First-principles data

Calculations on Co₄FeTi [F4̄3m, #216] with r²SCAN-L (remark: doubtful) yield an average DOS within approximately ±0.2 eV of the Fermi level of 1.040 states/eV per atom, a DOS spin polarization near EF of -66.70 % and a maximum local spin moment of 2.861 Bohr magnetons.
Calculations on In₂AuNi₃ [P6/mmm, #191] ((0001) in-plane biaxial strain of -0.8%) with LDA yield an average DOS within approximately ±0.2 eV of the Fermi level of 0.766 states/eV per atom, a total energy per atom referenced to zero strain of 2.030 meV atom⁻¹ and an avg. in-plane stress (+ = tension) of -2.494 GPa.
Calculations on MgNiAs [F4̄3m, #216] with WC yield an average DOS within approximately ±0.2 eV of the Fermi level of 0.532 states/eV per atom and an average vF of 5.731 10⁵ m/s.
With LDA, we obtain for ZnHg₂Mg₂Te₅ [R3m, #160] an average DOS within approximately ±0.2 eV of the Fermi level of 0.430 states/eV per atom.
Calculations on fcc elemental rhodium (-1.2% [111] uniaxial strain) with revTPSS yield an average DOS within approximately ±0.2 eV of the Fermi level of 1.260 states/eV per atom, an average vF of 6.258 10⁵ m/s, a total energy per atom referenced to zero strain of 3.378 meV atom⁻¹ and a uniaxial tensile stress (negative in compression) of -6.654 GPa.
With PBEsol, we obtain for SnCoMg₂ [P6₃/mmc, #194] an average DOS within approximately ±0.2 eV of the Fermi level of 0.571 states/eV per atom.
With vdW-DF-cx, we obtain for MgZrPdCd [F-43m] an average DOS within approximately ±0.2 eV of the Fermi level of 0.513 states/eV per atom and an average vF of 4.178 10⁵ m/s.
Calculations on V₂Nb₂B₃ [C2/m, #12] with LDA yield an average DOS within approximately ±0.2 eV of the Fermi level of 0.481 states/eV per atom.
Calculations on Al₂Mo₅C₂N [R3̄m, #166] with r2SCAN yield an average DOS within approximately ±0.2 eV of the Fermi level of 0.800 states/eV per atom.
Calculations on Cu₃CS₄ [I4̄2m, #121] (-1% [001] uniaxial strain) with HSE06 (remark: doubtful: the average over energy may be far from the value at the Fermi level itself, and can even change the other way) yield an average DOS within approximately ±0.2 eV of the Fermi level of 0.554 states/eV per atom.
Calculations on Ti₃HfC₂N₂ [Pmmm, #47] ((001) in-plane biaxial strain of -1%) with r2SCAN yield an average DOS within approximately ±0.2 eV of the Fermi level of 0.261 states/eV per atom, a total energy per atom referenced to zero strain of 4.159 meV atom⁻¹ and an avg. in-plane stress (+ = tension) of -6.340 GPa.
With PBEsol, we obtain for Ga₃AlN₂As₂ [R3m, #160] an average DOS within approximately ±0.2 eV of the Fermi level of 0.139 states/eV per atom.
Calculations on Ga₃PtCd₃Ge₂ [P6̄2m, #189] (external pressure of 9 GPa) with LAK (remark: doubtful) yield an average DOS within approximately ±0.2 eV of the Fermi level of 0.310 states/eV per atom.
Calculations on 1T-titanium(IV) selenide with TM yield an average DOS within approximately ±0.2 eV of the Fermi level of 0.274 states/eV per atom and an average vF of 3.324 10⁵ m/s.
Calculations on Pt₂TaSe₃Te₃ [Cm, #8] with optB88-vdW yield an average DOS within approximately ±0.2 eV of the Fermi level of 0.476 states/eV per atom.
Calculations on MgPd2Zn [Fm-3m] with HSEsol yield an average DOS within approximately ±0.2 eV of the Fermi level of 0.354 states/eV per atom and an average vF of 8.293 10⁵ m/s.